| Crystal | Symmetry | Method | Compression modulus [GPa] | observed |
|---|---|---|---|---|
| tetragonal Nb2BaLi2KAs4 | P-4m2 | DFT (r2SCAN) | 33 | - |
| tetragonal Fe4LaBaAs4 | P4/mmm | DFT (r2SCAN) | 73 | - |
| alpha-tin monoxide | - | r²SCAN+U+rVV10 | 46 | bulk modulus = 35 GPa |
| orthorhombic germanium monoxide (GeO) | Pnma | r²SCAN+rVV10 | 37 | - |
| monoclinic nickel pyrovanadate (Ni2V2O7) | P2_1/c | r²SCAN+U | 116 | - |
| orthorhombic NiCo2 | Pnma | DFT (r2SCAN) | 226 | - |
| tetragonal Mn2V | I4/mmm | DFT-PBEsol | 276 | - |
| Sc2RuAl | Fm-3m | DFT (r2SCAN) | 118 | - |